With HSE06, we obtain for H at an interstitial site in amorphous In-Hf-Zn oxide (In:Hf:Zn = 3:1:2 at. ratio) (EF − E_CBM = 0, Δμ = 0 with respect to ½H2) (remark: a learned potential made the glass; the activation energy is too high, to judge by measurements on In-Ga-Zn oxides) a sample-to-sample σ of the lowest-site formation energy plus long-range migration barrier, q = +1 of 0.08 eV.